First-principles data

Compound, Symmetry, Case, Method, Net spin moment of the cell [μB], Largest spin moment on one atom [μB]
monoclinic LuH2O2Cl, P21/m, "neutral V_Cl, periodic cell with 24 atoms", WC, 0.976, 0.191
monoclinic GaAgSe2O8, C2/m, "neutral V_Ga, periodic cell with 48 atoms", LDA, 3, 0.358